First-principles data

formula; symmetry; system; functional; remark; result
AlGaP2; R3m; R3m ordered phase, 25% dissimilar pairs; PBE; -; "unit-cell parameter a 3.893 Å; cell parameter along the c axis 76.26 Å; ρ 3.158 g/cc; average nearest-neighbor distance 2.382 Å"
NbTaBi2O8; Pm; uniaxial strain ε = +1.5% along [100]; PBEsol; -; "unit-cell parameter a 4.629 Å; lattice parameter b 3.214 Å; cell parameter along the c axis 11.36 Å; ρ 8.056 g/cc; average nearest-neighbor distance 2.042 Å; shortest bond length from Ta to its first coordination sphere 1.900 Å"
HfZrTi2Ge4Si4; C2; -; PBEsol; -; "unit-cell parameter a 8.840 Å; lattice parameter b 8.557 Å; cell parameter along the c axis 5.001 Å; ρ 6.745 g/cc; average nearest-neighbor distance 2.625 Å; angle β between the conventional lattice vectors a and c 90.06 °"
ZnCu2SiO4; P-3m1; -; PBE; -; "unit-cell parameter a 2.951 Å; cell parameter along the c axis 11.81 Å; ρ 5.306 g/cc; average nearest-neighbor distance 1.873 Å"
Sb7Br3; C2/m; -; PBE+D3(BJ); -; "unit-cell parameter a 17.71 Å; lattice parameter b 4.546 Å; cell parameter along the c axis 7.659 Å; ρ 6.036 g/cc; average nearest-neighbor distance 2.961 Å; angle β between the conventional lattice vectors a and c 103.0 °"
LiMnAsO4; Pnma; -; PBE; not the ground state; "unit-cell parameter a 10.84 Å; lattice parameter b 6.218 Å; cell parameter along the c axis 4.974 Å; ρ 3.979 g/cc; average nearest-neighbor distance 1.844 Å; shortest bond length from As to its first coordination sphere 1.700 Å"
NiZrSi2; Pmn2_1; (001) in-plane biaxial strain of -1.6%; PBE; -; "unit-cell parameter a 3.815 Å; lattice parameter b 5.624 Å; cell parameter along the c axis 5.309 Å; ρ 6.009 g/cc; average nearest-neighbor distance 2.439 Å; shortest bond length from Si to its first coordination sphere 2.333 Å"
Zn8S5Se3; P3m1; (0001) in-plane biaxial strain of +2%; PBEsol; -; "unit-cell parameter a 3.938 Å; cell parameter along the c axis 24.96 Å; ρ 4.558 g/cc; average nearest-neighbor distance 2.358 Å; shortest bond length from S to its first coordination sphere 2.321 Å; longest center-to-vertex distance in the S coordination polyhedron 2.377 Å"
NbTaK2O6; P4/mmm; (001) in-plane biaxial strain of +2%; PBEsol; -; "unit-cell parameter a 4.067 Å; cell parameter along the c axis 7.924 Å; ρ 5.676 g/cc; average nearest-neighbor distance 2.172 Å; shortest bond length from Nb to its first coordination sphere 1.978 Å; longest center-to-vertex distance in the Nb coordination polyhedron 2.034 Å"
Sn3HfS8; R-3m; -; PBE; -; "unit-cell parameter a 7.471 Å; cell parameter along the c axis 18.14 Å; ρ 4.494 g/cc; average nearest-neighbor distance 2.588 Å"
AlB3N2P2; Pmm2; -; rVV10; -; "unit-cell parameter a 2.818 Å; lattice parameter b 6.926 Å; cell parameter along the c axis 5.628 Å; ρ 2.258 g/cc; average nearest-neighbor distance 1.636 Å"
AlGa3P3Sb; Pmm2; -; LDA; -; "unit-cell parameter a 3.931 Å; lattice parameter b 3.934 Å; cell parameter along the c axis 11.16 Å; ρ 4.340 g/cc; average nearest-neighbor distance 2.387 Å"
WTe2; -; ultrathin sheet; PBE; -; "unit-cell parameter a 3.557 Å; average nearest-neighbor distance 2.741 Å; z_max − z_min of the atomic positions 3.631 Å"
Th5Sb3; P6_3/mcm; -; r2SCAN; -; "unit-cell parameter a 9.407 Å; cell parameter along the c axis 6.433 Å; ρ 10.28 g/cc; average nearest-neighbor distance 3.193 Å; shortest bond length from Th to its first coordination sphere 3.185 Å; longest center-to-vertex distance in the Th coordination polyhedron 3.406 Å"
NbVO4; P2_1; uniaxial strain ε = +2% along [100]; PBEsol; -; "unit-cell parameter a 5.638 Å; lattice parameter b 4.638 Å; cell parameter along the c axis 5.576 Å; ρ 5.300 g/cc; average nearest-neighbor distance 1.981 Å; shortest bond length from Nb to its first coordination sphere 1.982 Å"
HgClI; P-4m2; -; PBE+D3(BJ); -; "unit-cell parameter a 4.343 Å; cell parameter along the c axis 10.78 Å; ρ 5.927 g/cc; average nearest-neighbor distance 2.686 Å"